DFT results

HfSc2N3 (space group Immm, no. 71) by DFT-r2SCAN → electron-phonon coupling parameter 0.319, mean free path of electrons at 300 K 14.25 nm
K3TaSeTe3 (space group R3m) by DFT-r2SCAN (remark: without LO-TO splitting) → top zone-centre optical mode 282 cm^-1
ScTaO2 (space group R3m), on the lattice of ScTaN2 by DFT-r2SCAN → mean density of states in a window of roughly ±0.2 eV centred on E_F 0.483 states/eV per atom, ⟨v_F⟩ 2.781 10⁵ m/s, Drude plasma energy ħω_p averaged over directions 3.564 eV, Drude plasma frequency for light polarized in the basal plane 3.650 eV, Drude plasma energy ħω_p along the c axis 3.386 eV, directionally averaged resistivity–mean free path product 14.72 10⁻¹⁶ Ω m²
Sn2Mn2Sr (space group I4/mmm, no. 139) by PET-OMat-S (machine-learned potential) → formation energy -0.1 eV per atom
CuAgLi (space group P3m1, no. 156), lattice parameters set to PdAgCu values by AM05 → mean density of states in a window of roughly ±0.2 eV centred on E_F 0.293 states/eV per atom, ⟨v_F⟩ 10.12 10⁵ m/s
Pd3Ni3Na4 (space group Cm, no. 8) by PET-OMat-S (machine-learned potential) → V/N 19 Å^3/atom
InCoIrTi (space group F-43m, no. 216), lattice parameters set to ScIrCoIn values by DFT-r2SCAN (remark: without LO-TO splitting) → top zone-centre optical mode 203 cm^-1
NaLiH2 (space group P4/mmm) by DFT-PBEsol → Hill shear modulus 27.15 GPa, Young's modulus (Voigt–Reuss–Hill average) 62.06 GPa, maximum zone-centre phonon frequency ω_max of the modelled cell 1009 cm^-1, ΔE_mix vs. Fm-3m LiH and Fm-3m NaH 66.07 meV/atom, Voigt-Reuss-Hill Poisson ratio ν_VRH 0.143, longitudinal sound speed in the polycrystalline material 7.395 km s⁻¹
Au2AsPO8 (space group C2, no. 5) by rMGGAC → conduction-band effective mass 3.28 m0
Pb3Sn3Si2 (space group P3m1, no. 156), +0.5% equibiaxial strain in (0001) by DFT-PBEsol → wavenumber of the lowest-lying optical phonon at the Brillouin zone centre (negative if imaginary) 17.98 cm^-1
Rh3ScB2 (space group P6/mmm, no. 191) by SOGGA → mean density of states in a window of roughly ±0.2 eV centred on E_F 0.432 states/eV per atom
AgSnGaF6 (space group P312), -3% biaxial strain in the (11-20) plane, other dimensions held by HSE03 → computed direct band gap 4.243 eV
Au2SrGeS2Se2 (space group C2, no. 5) by DFT-HSE06 → computed direct band gap 2.168 eV, hole effective mass m_h* harmonically averaged over directions 0.625 m0
FeSb2 (space group I4/mcm, no. 140) by LDA (VWN) → net magnetization 0.7 Bohr magnetons per atom
ZnAu (space group P-6m2, no. 187) by DFT-PBEsol → wavenumber of the lowest-lying optical phonon at the Brillouin zone centre (negative if imaginary) 147.2 cm^-1
Si3Ni2 (space group I4/mmm) by DFT-PBEsol → V/N 12 Å^3/atom
PdInSn (space group Cmmm) by DFT-HSE06 → mean density of states in a window of roughly ±0.2 eV centred on E_F 0.401 states/eV per atom
VGe (space group P213) by DFT-r2SCAN (remark: without LO-TO splitting) → top zone-centre optical mode 336 cm^-1
PbSi4C5 (space group Imm2, no. 44) by DFT-r2SCAN → formation energy 0.1 eV per atom
zinc-blende BeS (space group F-43m), +1% uniaxial strain along [001] by DFT-r2SCAN → wavenumber of the lowest-lying optical phonon at the Brillouin zone centre (negative if imaginary) 551.7 cm^-1
CuRhTe4 (space group P2/m, no. 10) by HSEsol → θ_D from the mean sound velocity 229.4 K
HfPdNiAl (space group P63mc) by DFT-r2SCAN → e-ph resistivity at 300 K (I ∥ ab) 18.43 μΩ cm, phonon-limited resistivity along the c axis at 300 K 33.30 μΩ cm, electron-phonon coupling parameter 0.384, mean free path of electrons at 300 K 6.287 nm
BiAsO4 (space group I41/a) by DFT (LDA) (remark: without LO-TO splitting) → top zone-centre optical mode 796 cm^-1
MnLaSi3 (space group Fmm2, no. 42) by MACE-MPA-0 (machine-learned potential) → V/N 18 Å^3/atom
V4C2SSe (space group P-6m2) by r²SCAN+SOC → formation energy -0.8 eV per atom
LuCsS2 (space group P6_3/mmc, no. 194) by DFT-PBEsol (remark: without LO-TO splitting) → top zone-centre optical mode 284 cm^-1
YSr3Si4 (space group Cm, no. 8) by DFT (LDA) → formation energy -0.6 eV per atom
GeSnO (space group P3m1, no. 156) by r²SCAN+rVV10 → V/N 18 Å^3/atom
AlSiO3 (space group P-31m, no. 162) by PBEsol+D3(BJ) → conduction-band effective mass 1.07 m0
Al2Ga3BN6 (space group P3m1, no. 156) by DFT-PBEsol → conduction-band effective mass 0.28 m0
PtNbS3Se (space group P3m1, no. 156) by rVV10 → bulk modulus B_0 48 GPa
Cu2CdSiSSe3 (space group Cm), -1.6% uniaxial strain along [100] by DFT-HSE06 → computed electronic band gap 1.7 eV